Computed values

| crystal | space group | system | functional | work function Φ [eV] |
|---|---|---|---|---|
| Ba3MnN3 (barium manganese nitride) | #176 | (0001) surface plane, slab thickness = 10.9 Å | optPBE-vdW | 2.64 |